Calculations on O2Ti (space group Pca2_1) (at 7.5 GPa) with DFT (PBEsol) yield an enthalpy relative to the P21/c phase of 35.97 meV per atom.